Calculated properties

| Crystal | Symmetry | Method | Upper-bound estimate of the polarization reversal barrier E$_{b}$ [meV atom⁻¹] | Upper bound to the double-well depth of the polar distortion [meV atom⁻¹] | Upper bound on the theoretical polarization switching field [MV/cm] | Energy difference ΔE (non-polar reference minus polar structure) [meV atom⁻¹] |
|---|---|---|---|---|---|---|
| InGaSiF$_{6}$ | P3m1 | DFT (r2SCAN) | 578 | 41.1 | 138 | 578 |